Ba2TiPbO6 (P4mm) by HSEsol → calculated largest gap near EF 2.367 eV, calculated highest occupied to lowest unoccupied eigenvalue gap 2.367 eV
Bi2Sb2S3Te3 (Cm), neutral antimony vacancy (V_{Sb}) (3-fold site), supercell of 30 atoms by revPBE+D3 (remark: doubtful: the moment doesn't fit the electron count, so bands are partly filled on this k-mesh) → calculated largest gap near EF 0.262 eV, calculated highest occupied to lowest unoccupied eigenvalue gap 0.000 eV